- Ge diffusion along the Σ7 (321)[-111] symmetric tilt grain boundary in fcc Au: RPBE (remark: the same calculation in r2SCAN missed its lab check) energy of substitutional Ge relative to the lowest-energy Ge configuration there 0.00 eV, energy difference between the substitutional Ge–vacancy pair on Au sites and the most stable state of Ge there 0.18 eV, relative energy of the Ge interstitial or interstitialcy, referenced to the most stable Ge state there 0.34 eV
- germanium grain-boundary diffusion along the CSL Σ5 (210)[001] symmetric tilt boundary in face-centred cubic copper: RPBE (remark: the same calculation in r2SCAN missed its lab check) energy of substitutional Ge relative to the lowest-energy Ge configuration there 0.00 eV, energy difference between the substitutional Ge–vacancy pair on Cu sites and the most stable state of Ge there 0.35 eV, relative energy of the Ge interstitial or interstitialcy, referenced to the most stable Ge state there 0.25 eV